Simulation summary

barium gold mercury antimonide (Ba3Au2Hg2Sb4) (#164) by PET-OMAD-S (machine-learned potential) -> wavenumber of the lowest-lying optical phonon at the Brillouin zone centre (negative if imaginary) 20.05 1/cm
Au-Cu-Al compound AuCu2Al (#11) by PET-OMAD-S (machine-learned potential) -> wavenumber of the lowest-lying optical phonon at the Brillouin zone centre (negative if imaginary) 66.63 1/cm
CH3Cl (P21/c), at 4 GPa by LDA -> wavenumber of the lowest-lying optical phonon at the Brillouin zone centre (negative if imaginary) 63.34 1/cm
Ca-Au-Sn compound CaAu2Sn7 (#139) by PBEsol -> wavenumber of the lowest-lying optical phonon at the Brillouin zone centre (negative if imaginary) 15.15 1/cm
β-tetrathiafulvalene (C6H4S4) by HSE06+D3(BJ) (remark: doubtful: the cell isn't fully relaxed) -> wavenumber of the lowest-lying optical phonon at the Brillouin zone centre (negative if imaginary) 22.61 1/cm
FeNi5 (P-62m) by r2SCAN -> wavenumber of the lowest-lying optical phonon at the Brillouin zone centre (negative if imaginary) 151.2 1/cm
Co2ScO6 (P-31m) by PET-OMat-S (machine-learned potential) -> wavenumber of the lowest-lying optical phonon at the Brillouin zone centre (negative if imaginary) 190.8 1/cm
rock-salt tantalum carbide (#225), -0.8% biaxial strain in the (001) plane by PBEsol -> wavenumber of the lowest-lying optical phonon at the Brillouin zone centre (negative if imaginary) 552.7 1/cm
BaPbTeO6 (P312) by MACE-MPA-0 (machine-learned potential) -> wavenumber of the lowest-lying optical phonon at the Brillouin zone centre (negative if imaginary) 78.11 1/cm
AgZn5 (I4/mcm) by PBEsol -> wavenumber of the lowest-lying optical phonon at the Brillouin zone centre (negative if imaginary) -37.04 1/cm
silver barium niobium oxide (Ag2BaNb2O7) (#139) by MACE-MPA-0 (machine-learned potential) -> wavenumber of the lowest-lying optical phonon at the Brillouin zone centre (negative if imaginary) -180.2 1/cm
Au1 Cu2 In2 Ni1 Ti2 (#115) by PBEsol -> wavenumber of the lowest-lying optical phonon at the Brillouin zone centre (negative if imaginary) 28.59 1/cm
C20H8Cl4N2 (#14), at 1 GPa by rVV10 -> wavenumber of the lowest-lying optical phonon at the Brillouin zone centre (negative if imaginary) 30.32 1/cm
Co-Cu-Al-In compound Co2Cu4Al5In3 (#5) by PET-OMat-S (machine-learned potential) -> wavenumber of the lowest-lying optical phonon at the Brillouin zone centre (negative if imaginary) 38.18 1/cm
Ge1 Mg1 O6 Sc2 (#146) by PBEsol -> wavenumber of the lowest-lying optical phonon at the Brillouin zone centre (negative if imaginary) 203.1 1/cm, orientationally averaged electronic relative permittivity ε_r,∞ 4.328, direction-averaged n(0) 2.080, birefringence (n_e − n_o) -0.058
tantalum magnesium nitride (Ta3MgN) (#63) by MACE-MPA-0 (machine-learned potential) -> wavenumber of the lowest-lying optical phonon at the Brillouin zone centre (negative if imaginary) 57.95 1/cm